crystal, symmetry, case, method, remark, E_sol(Mo) vs. bulk Mo [eV]
Ta2N, P-31m, interstitial Mo, r²SCAN, "not checked against measurements; a lower, disordered structure isn't counted; it pushes an atom of N off its site", 8.37